Computed values

With PBEsol on HSE06 geometries, we obtain for Pd on Zr's site in monoclinic ZrO2 (space group P21/c) (charge +2, spin 1, about C1 symmetry, nucleus: O with 3 Zr at 2.17 to 2.25 Å, 2.61 Å from the atom with the most spin) (remark: a lower, rearranged state exists) a ¹⁷O Fermi contact term of -11.9 MHz, an A_dip(¹⁷O) (A∥ = A_iso + 2A_dip) of -43.3 MHz, a ¹⁷O nuclear quadrupole coupling e²Qq/h of -8.36 MHz and an integrated spin magnetization in the atom's Voronoi volume of 0.573 electrons.